Simulation summary

Calculations on Ca2BiMnO6 in Cmc21, No. 36 with HSE06 yield a calculated E_g of 3.2 eV.
With HSE06, we obtain for Mg3GaN in Pm-3m, No. 221 a calculated E_g of 0.0 eV.
With HSE06, we obtain for ZrAuIn in P-62c, No. 190 a calculated E_g of 0.0 eV.
With HSE06, we obtain for cubic K2Sn2O3 a calculated E_g of 1.9 eV.
Calculations on Si2BP in I-42d, No. 122 with HSE06 yield a calculated E_g of 0.9 eV.
With r2SCAN+rVV10, we obtain for Ag2CdSiSe4 in I-42m, No. 121 a calculated E_g of 0.8 eV.
Calculations on SrLa2Te4 in I-42d, No. 122 with G0W0 with spin-orbit coupling yield a calculated E_g of 2.0 eV.
With HSE06, we obtain for CdGaPS in R3m, No. 160 a calculated E_g of 2.1 eV.
With HSE06, we obtain for ScGa3S6 in R3, No. 146 a calculated E_g of 2.0 eV.
With G0W0 with spin-orbit coupling, we obtain for Ca2Ta2O7 in P21, No. 4 a calculated E_g of 5.6 eV.
Calculations on Ra3CaN2F2 in Cm, No. 8 with r2SCAN yield a calculated E_g of 1.4 eV.
Calculations on Ba2InNbO6 in Fm-3m with HSE06 yield a calculated E_g of 5.2 eV.
Calculations on Sr3OTe2 in Pnma, No. 62 with HSE06 yield a calculated E_g of 2.8 eV.
Calculations on wurtzite ZnS in P63mc with HSE06 yield a calculated E_g of 3.4 eV. In the lab, ZnS (P63mc) shows a band gap of 3.91 eV (2H, 2 K, gap at Gamma).
Calculations on half-Heusler TiPtGe in F-43m with r2SCAN+rVV10 yield a calculated E_g of 1.1 eV.
With HSE06, we obtain for Cs3SbH2 in P-1 a calculated E_g of 2.1 eV.